{"formula": "the gas-phase dissociation Ru(allyl)Br → RuBr + allyl", "xc": "CCSD(T)//ωB97X-D3(BJ)", "remark": "not checked against measurements", "D_0 [eV]": 3.26}
{"formula": "cleavage of the SnBr2–Cl bond in gas-phase SnClBr2", "xc": "B2GP-PLYP-D3(BJ)//ωB97X-D3(BJ)", "remark": "not checked against measurements", "D_0 [eV]": 1.84}
{"formula": "gas-phase dissociation nOctSH → CH3CH2CH2CH2CH2CH2CH2CHSH + H", "case": "parent molecule: 1-octanethiol", "xc": "B2GP-PLYP-D3(BJ)//ωB97X-D3(BJ)", "remark": "not checked against measurements", "D_0 [eV]": 3.88}
{"formula": "the gas-phase dissociation SiF2Cl → SiF2 + Cl", "xc": "PBE0-D3(BJ)//ωB97X-D3(BJ)", "remark": "not checked against measurements", "D_0 [eV]": 2.80}
{"formula": "cleavage of the TiClBr2–Br bond in gas-phase TiClBr3", "xc": "CCSD(T)//ωB97X-D3(BJ)", "remark": "not checked against measurements; some of this molecule's thresholds have a large triples correction", "D_0 [eV]": 3.33}
{"formula": "gas-phase dissociation SiMe2Cl → SiMeCl + CH3", "xc": "r²SCAN-D4//ωB97X-D3(BJ)", "remark": "not checked against measurements", "D_0 [eV]": 2.51}
{"formula": "dissociation of gaseous C6F12O into CF3CFC(O)CF2CF3 and CF3", "case": "parent molecule: perfluoro(2-methyl-3-pentanone)", "xc": "r²SCAN-D4//ωB97X-D3(BJ)", "remark": "not checked against measurements", "D_0 [eV]": 2.98}
{"formula": "gas-phase dissociation GeMe3(NSi2H6) → GeMe3 + NSi2H6", "xc": "PBE0-D3(BJ)//ωB97X-D3(BJ)", "remark": "not checked against measurements", "D_0 [eV]": 4.05}
{"formula": "the gas-phase dissociation Si(OH)(OtBu)3 → Si(OH)(OtBu)2 + OtBu", "xc": "PBE0-D3(BJ)//ωB97X-D3(BJ)", "remark": "not checked against measurements", "D_0 [eV]": 5.14}
{"formula": "cleavage of the RuClBr2–Cl bond in gas-phase RuCl2Br2", "xc": "ωB97M-V//ωB97X-D3(BJ)", "remark": "not checked against measurements", "D_0 [eV]": 2.42}
{"formula": "dissociation of gaseous TaF5(AsH3) into TaF5 and AsH3", "xc": "ωB97M-V//ωB97X-D3(BJ)", "remark": "not checked against measurements", "D_0 [eV]": 0.44}
{"formula": "cleavage of the CClI2–Br bond in gas-phase CClBrI2", "xc": "PBE0-D3(BJ)//ωB97X-D3(BJ)", "remark": "not checked against measurements", "D_0 [eV]": 2.10}
{"formula": "dissociation of gaseous Rh(CO)(PH3) into Rh(CO) and PH3", "xc": "B2GP-PLYP-D3(BJ)//ωB97X-D3(BJ)", "remark": "not checked against measurements", "D_0 [eV]": 1.53}
{"formula": "cleavage of the Hf(OH)3–F bond in gas-phase HfF(OH)3", "xc": "PBE0-D3(BJ)//ωB97X-D3(BJ)", "remark": "not checked against measurements", "D_0 [eV]": 6.76}
{"formula": "cleavage of the TeBr3–Br bond in gas-phase TeBr4", "xc": "B2GP-PLYP-D3(BJ)//ωB97X-D3(BJ)", "remark": "not checked against measurements", "D_0 [eV]": 1.82}
{"formula": "the gas-phase dissociation SiMe3(iPr) → SiMe3 + iPr", "xc": "r²SCAN-D4//ωB97X-D3(BJ)", "remark": "not checked against measurements", "D_0 [eV]": 3.22}
{"formula": "dissociation of gaseous S(NH2)2 into H2NS and NH2", "xc": "PBE0-D3(BJ)//ωB97X-D3(BJ)", "remark": "not checked against measurements", "D_0 [eV]": 2.48}
{"formula": "bond scission in a free Ga(NCO) molecule yielding Ga and NCO", "xc": "PBE0-D3(BJ)//ωB97X-D3(BJ)", "remark": "not checked against measurements", "D_0 [eV]": 4.59}
{"formula": "cleavage of the Rh(CO)3–I bond in gas-phase RhI(CO)3", "xc": "CCSD(T)//ωB97X-D3(BJ)", "remark": "not checked against measurements", "D_0 [eV]": 2.76}
{"formula": "gas-phase dissociation LaH(NHMe)2 → La(NHMe)2 + H", "xc": "ωB97M-V//ωB97X-D3(BJ)", "remark": "not checked against measurements", "D_0 [eV]": 3.02}
{"formula": "gas-phase dissociation TeMe(SH) → TeMe + SH", "xc": "r²SCAN-D4//ωB97X-D3(BJ)", "remark": "not checked against measurements", "D_0 [eV]": 2.18}
{"formula": "gas-phase dissociation PGMEA → CH3OCH2CH(O)CH3 + CH3CO", "case": "parent molecule: 1-methoxy-2-propyl acetate", "xc": "B2GP-PLYP-D3(BJ)//ωB97X-D3(BJ)", "remark": "not checked against measurements", "D_0 [eV]": 4.22}
{"formula": "the gas-phase dissociation La(OMe)3 → La(OMe)2 + OCH3", "xc": "r²SCAN-D4//ωB97X-D3(BJ)", "remark": "not checked against measurements", "D_0 [eV]": 4.37}
{"formula": "gas-phase dissociation nOctSH → CH3CH2CH2CH2CH2CH2CH2CH2S + H", "case": "parent molecule: 1-octanethiol", "xc": "ωB97M-V//ωB97X-D3(BJ)", "remark": "not checked against measurements", "D_0 [eV]": 3.66}